{"compound": "orthorhombic Cu3ZnAl2 intermetallic", "space_group": "Imma, no. 74", "method": "hybrid DFT (HSE06)", "remark": "doubtful: it includes the strain energy of another functional's geometry", "ΔH_f [eV/atom]": -0.18}